Calculated properties

MnHgTe2 [R-3m], (11-20) surface, 7.6 Å film; HSEsol; net moment: 0.96 μB per atom
cubic MnZnGa4O8 [F-43m]; HSE; net moment: 0.36 μB per atom
hexagonal CrRu2 [P63/mmc], (10-10) slab, t_film = 14.2 Å; LDA; net moment: 0.14 μB per atom
Ti2CuAl3 [P63/mmc], (10-10) surface, 8.9 Å film; r²SCAN; net moment: 0.34 μB per atom
Cs2IrCl4Br2 [I4/mmm], (100) surface, 7.4 Å film; GGA-PBEsol; net moment: 0.11 μB per atom
monoclinic CaMnF6 [C2/m], (100) slab, t_film = 11.7 Å; r2SCAN+rVV10; net moment: 0.38 μB per atom
LuVO3 perovskite, (001) slab, t_film = 7.7 Å; rMS-RPBEl; net moment: 0.40 μB per atom
monoclinic Ca2CrSbO6 [P21/c], (010) slab, t_film = 11.0 Å; r²SCAN; net moment: 0.20 μB per atom
orthorhombic Fe5CoPdPt3 [Pmm2]; r²SCAN; net moment: 1.91 μB per atom
orthorhombic BaNd2CoO5 [Immm]; PBEsol+U; net moment: 0.92 μB per atom
Ti3FeCoIr [I4/mmm]; LDA; net moment: 0.23 μB per atom
cubic CrCo3 [Pm-3m], (111) slab, t_film = 4.0 Å; GGA-PBEsol (remark: doubtful); net moment: 0.46 μB per atom